In experiments on NiWO4 (P2/c), the band gap is 2.97 eV (wolframite).
Q: What does DFT (PBEsol) give for monoclinic nickel tungsten oxide (NiWO₄) (space group P2/c) (remark: not the ground state)?
A: The calculated band gap E_g is 0.37 eV.

Q: What does DFT (PBEsol) give for monoclinic Li2 Sn1 Te3 (space group Cm) (ordered variant in Cm)?
A: The calculated band gap E_g is 0.24 eV.

When As1 Se1 U1 (P4/nmm) is measured, the band gap is 0 eV (PbFCl type, metallic, no gap).
Task: estimate the MVS result for tetragonal As1 Se1 U1 (space group P4/nmm).
Answer: calculated band gap E_g 0.00 eV

Task: estimate the MVS result for monoclinic H1 I3 (space group P2₁/m).
Answer: calculated band gap E_g 0.92 eV

Task: estimate the r2SCAN+rVV10 result for In2Ga2SSe3 (space group Pm) (-2.4% biaxial strain in the (001) plane).
Answer: calculated band gap E_g 1.60 eV

Q: What does r2SCAN meta-GGA give for ScAgCr2O8 (space group I-4m2)?
A: The calculated band gap E_g is 0.68 eV.

In the lab, ZrO2 (P42/nmc) shows a band gap of 5.8 eV (tetragonal).
Task: estimate the MS1 result for tetragonal zirconium(IV) oxide.
Answer: calculated band gap E_g 4.59 eV

Task: estimate the HSE06 hybrid DFT result for trigonal O6 Se1 Sr1 Zr1 (space group P312) (lattice fixed to that of SrZrTeO₆).
Answer: calculated band gap E_g 3.54 eV

Task: estimate the r2SCAN meta-GGA result for rhombohedral Ca1 O8 Pd4 (space group R3̄m) (under biaxial strain of +3% in the (0001) plane).
Answer: calculated band gap E_g 0.00 eV

Q: What does MS-B86bl give for cubic Os2 Sn1 Zr1 (space group Fm3̄m)?
A: The calculated band gap E_g is 0.40 eV.

Q: What does B3LYP give for trigonal Be1 Cd3 Se6 Zn2 (space group P3m1)?
A: The calculated band gap E_g is 2.04 eV.

Task: estimate the DFT (PBEsol) result for tetragonal N2 P1 Y2 (space group I4/mmm).
Answer: calculated band gap E_g 0.00 eV

Experiment gives unstrained SrO (NaCl type, Fm-3m) a band gap of 6.0 eV (approximate).
Q: What does r2SCAN meta-GGA give for hexagonal strontium monoxide (SrO) (space group P6₃/mmc) (under biaxial strain of +2% in the (112̄0) plane)?
A: The calculated band gap E_g is 3.53 eV.

Measurements on unstrained Al1 Cu1 S2 (chalcopyrite, I-42d) find a band gap of 3.5 eV (298 K).
Q: What does revTPSS give for rhombohedral Al1 Cu1 S2 (space group R3̄m) (lattice fixed to that of ScCuS₂)?
A: The calculated band gap E_g is 1.74 eV.

Task: estimate the r2SCAN meta-GGA result for monoclinic Ag2 S1 Te2 (space group C2/m) (uniaxial [010] strain of +1.5%).
Answer: calculated band gap E_g 0.00 eV

Task: estimate the TASK result for monoclinic C1 Ge6 Si6 Sn1 (space group Cm).
Answer: calculated band gap E_g 0.00 eV